When Ti_Al in β1-Cu₃Al (1-in-8 replacement) is calculated with r2SCAN+SOC, the electronic density of states near the Fermi level (within about 0.4 eV) is 0.369 states/eV per atom. When Pt_Cu in tetragonal Sc₄AgCu [P4/mmm, No. 123] (1-in-4 replacement) is calculated with PBEsol, the electronic density of states near the Fermi level (within about 0.4 eV) is 1.273 states/eV per atom, the spin polarisation near the Fermi level is 7.20 %, the net spin magnetisation per cell is 5.967 μ_B and the maximum site-projected spin moment is 0.308 μ_B.